Computed values

| Crystal | Space group | Functional | Calculated bandgap energy [eV] |
|---|---|---|---|
| AcTaO4 | Cmc21 | HSE | 4.81 |